First-principles data

Y₂Cu₇ (space group R-3m, no. 166), (10-11) surface plane by DFT (r2SCAN) -> surface energy per unit area 1.42 J/m2
Ir₂B₃ (space group P6₃/mmc, no. 194), (20-21) surface plane by DFT (r2SCAN) -> surface energy per unit area 1.88 J/m2
L12 Ni₃Ge (space group Pm-3m, no. 221), (221) surface plane, non-spin-polarized by DFT (PBEsol) -> surface energy per unit area 2.21 J/m2
HfCu₂ (space group I4/mmm, no. 139), (001) surface plane by DFT (r2SCAN) -> surface energy per unit area 2.07 J/m2
CaMgGe (space group P4/nmm, no. 129), (001) surface plane by DFT (r2SCAN) -> surface energy per unit area 0.57 J/m2
Rb₃InSb₂ (space group Ibam, no. 72), (141) surface plane by r²SCAN+rVV10 -> surface energy per unit area 0.30 J/m2
BaGdO₃ (space group R-3c, no. 167), (10-17) surface plane by r²SCAN+rVV10 -> surface energy per unit area 0.95 J/m2
Cu₂HgSnTe₃S (space group Cm, no. 8), (001) surface plane by r²SCAN+rVV10 -> surface energy per unit area 0.43 J/m2
V3Si2 (space group P4/mbm), (100) surface by DFT (PBEsol) -> surface energy per unit area 2.57 J/m2
CoGa₃(NO₂)₄(NO₃)₁₆ (space group C2, no. 5), (20-1) surface plane, non-spin-polarized by r²SCAN+rVV10 (remark: perhaps lowered by a distortion) -> surface energy per unit area 0.28 J/m2
YRh₃ (space group P6₃/mmc, no. 194), (11-20) surface plane by r²SCAN+rVV10 -> surface energy per unit area 2.33 J/m2
Sc17AlMo3O36 (space group P1), (100) surface by DFT (r2SCAN) -> surface energy per unit area 0.85 J/m2